formula  system  functional  remark  binding energy Eb of the tungsten 4f7/2 level with respect to the Fermi energy after calibration to one experimental line [eV]  ΔEB(W 4f7/2) relative to the substrate line [eV]
adsorbate-free W(110)  surface W atom (bonded to 10 W, and to Cl of the adsorbate; 0.1 Å above the adsorbate-free surface's top heavy atom) beside intact adsorbed SiMe3Cl, coverage 0.88 × 10¹⁴ cm⁻²  RPBE ΔSCF on r2SCAN+rVV10 geometries  its lab check passed, but had no case like this; at best metastable, as a reacted form is lower  31.28  -0.11